Computed values

formula; symmetry; functional; computed bandgap energy [eV]
Sc4Pd2AgIn; R-3m; DFT (PBEsol); 0.00
LiY2Cu2; P4/mbm; HISS; 0.00